PtSTe (P3m1)
functional: r2SCAN+rVV10
remark: doubtful
avg. Fermi velocity v_F: 4.412 10⁵ m/s

Ru3Co (Pmm2)
functional: LAK
remark: doubtful
avg. Fermi velocity v_F: 3.594 10⁵ m/s

YAl3 (yttrium trialuminide) (Fm-3m)
functional: DFT-r2SCAN
remark: doubtful
avg. Fermi velocity v_F: 7.805 10⁵ m/s

TiVMnFe (P4mm), at a pressure of 10 GPa
functional: DFT (LDA)
avg. Fermi velocity v_F: 3.568 10⁵ m/s

PdPtOTe (Pmm2)
functional: DFT-PBEsol
avg. Fermi velocity v_F: 1.998 10⁵ m/s

MoCoSi (F-43m)
functional: DFT (LDA)
avg. Fermi velocity v_F: 1.846 10⁵ m/s

L12 TiPd3 (Pm-3m), on the lattice of TiZn3
functional: WC
avg. Fermi velocity v_F: 2.601 10⁵ m/s

NbN (P63/mmc), on the lattice of HfN
functional: DFT-r2SCAN
remark: doubtful
avg. Fermi velocity v_F: 4.838 10⁵ m/s

TaNbP2 (Pmm2), +5.4% shear strain between [001] and [010]
functional: rev-vdW-DF2
remark: doubtful
avg. Fermi velocity v_F: 3.003 10⁵ m/s

ordered Si0.5Ge0.5 (P6_3/mmc)
functional: SCAN
avg. Fermi velocity v_F: 12.08 10⁵ m/s

B2 TiRh
functional: DFT-PBEsol
remark: doubtful
avg. Fermi velocity v_F: 3.215 10⁵ m/s

CsCl-type PdCu
functional: DFT (LDA)
avg. Fermi velocity v_F: 3.197 10⁵ m/s